Simulation summary

The reaction Si-H* + GaMe3 → Si-GaMe2* + CH4 (ligand exchange on a hydrogen-ended surface) on H-terminated Si(111) (one H per surface Si atom) (periodic cell with a 1.15 nm² cross section) was studied in transition-state theory on r²SCAN+rVV10 (remark: not checked against measurements), where its log10 of the pseudo-first-order rate constant (s⁻¹) for reaction of a free site with the gas at 1 Torr and 100 °C equals -10.4, its log10 of the pseudo-first-order rate constant (s⁻¹) for reaction of a free site with the gas at 1 Torr and 200 °C equals -8.1, its log10 of the pseudo-first-order rate constant (s⁻¹) for reaction of a free site with the gas at 1 Torr and 300 °C equals -6.7, its log10 of the pseudo-first-order rate constant (s⁻¹) for reaction of a free site with the gas at 1 Torr and 400 °C equals -5.6, its log10 of the rate constant (s⁻¹) for reaction from the adsorbed state at 100 °C equals -3.3 and its log10 of the rate constant (s⁻¹) for reaction from the adsorbed state at 200 °C equals -0.1.